DFT results

| Formula | Space group | Case | Method | Remark | Result |
|---|---|---|---|---|---|
| gas-phase dissociation HfCp(OH) → HfCp + OH | - | - | CCSD(T)//ωB97X-D3(BJ) | not checked against measurements; spin-contaminated | energy required to break the bond at T = 0 K 5.64 eV |
| hydroxylated α-Al2O3(0001) with a bridging OH density of 15.3 nm⁻² | - | band of the Al-O stretch of OH bonded to two Al (mixed with the motion of the slab's own bonds; 3 modes per cell) at the reacting site after the step O-H* + HfI4 → O-HfI3* + HI, 1.4 nm² cell | rev-vdW-DF2 | such values missed their lab check in r2SCAN+rVV10; the product may have lower forms; less sure, as it couples to atoms that were held | intensity-weighted mean harmonic frequency 670 cm-1 |
| vitreous Y2O3 | - | reaction Y-O + HF → Y-F + H-O of one molecule with one Y-O bond, at one 2.18 Å bond picked for a low product, with the attacked Y bonded to 6 O, and the leaving O to 3 Y at angles of 98° and 110° to the bond | rev-vdW-DF2 on r²SCAN+rVV10 geometries | the same calculation in r2SCAN+rVV10 missed its lab check on reaction energies; a learned potential made the glass; other bonds change too; the search is unsure in glasses with a metal; the molecule falls apart with no barrier; the attacked bond doesn't fully break | ΔEr with respect to the isolated gas molecule and the empty glass host (exothermic if < 0) -2.23 eV |
| (101) face of alpha-cristobalite SiO2 carrying 4.9 hydroxyls per square nanometre as single silanols | - | Si atom (in C3H9Si; bonded to 3 C, and to O of the surface) of the adsorbed product of the step O-H* + SiMe3Cl → O-SiMe3* + HCl, coverage 0.61 per nm² | HSE06 ΔSCF on r²SCAN+rVV10 geometries | not checked against measurements; the product may have lower forms | core-level shift (CLS) of Si 2p3/2 relative to the Si atom with 3 C and one Cl as nearest neighbors in the free Me3SiCl molecule -0.50 eV |
| Si-terminated IrSi(011) surface with adsorbed O atoms (lattice axes b < a < c) | - | 1.57 nm² cell | r²SCAN+rVV10//rev-vdW-DF2 | not checked against measurements | adlayer formation energy per adsorbate at 0.6/nm², with gas-phase O2 as the reference state -2.34 eV |
| amorphous-phase InGaZnO4 | - | O atom (neighbours Ga at 1.82 Å (which has 4 O), Zn at 1.97 Å (3 O), In at 2.09 Å (5 O); 2.41 Å from the defect) at an O vacancy (charge 0; the missing O was bonded to 1 In, 1 Ga and 1 Zn; nearest metals Zn at 1.7 Å, Ga at 1.7 Å, In at 2.5 Å, Ga at 2.6 Å and In at 2.9 Å) | HSE06 on r²SCAN geometries | such values missed their lab check; a learned potential made the glass; includes a lasting rearrangement of the glass | nuclear quadrupole coupling constant C_Q of ¹⁷O 5.64 MHz; ηQ 0.35 |
| SiMe3(NHSiMe3) adsorbed on bare monoclinic HfO2(-111) | - | coverage 0.76 per nm², intact | r²SCAN+rVV10 | at best metastable, as a reacted form is lower in r2SCAN+rVV10 | substrate deformation energy E_def,sub 0.31 eV; ΔE_def of the adsorbate 0.58 eV; interaction energy of the deformed adsorbate and surface -2.38 eV; nonlocal dispersion component of E_ads -0.80 eV |
| rhombohedral Sb2Te3 | No. 166 | interstitial Ti, with the pure elements as reservoirs | r²SCAN+rVV10 with HSE06 band edges | an unsure finite-size correction; a lower state may be missing; not checked against measurements | midgap formation energy -0.08 eV; thermodynamically stable charge state at EF = E_VBM + Eg/2 2 e |